DFT results

| formula | symmetry | system | functional | result |
|---|---|---|---|---|
| Mg3Nb6O11 | P-3m1 | (0001) surface | r2SCAN+rVV10 | electron affinity (semilocal DFT) 2.93 eV; depth of the valence band maximum below the vacuum level in semilocal DFT 3.41 eV |
| thorium rhodium germanide ThRh₂Ge₂ | I4/mmm | - | HSE | density 10.82 g/cm³; ΔE vs. competing phases 14 meV/atom |
| Ti-Au-Ga compound Ti₂AuGa₅ | P4/mmm | - | r²SCAN | bulk modulus B_0 120 GPa |
| Ba2PbO2(SO4) | Cmc21 | - | r²SCAN | net spin moment 0.00 μ_B/atom |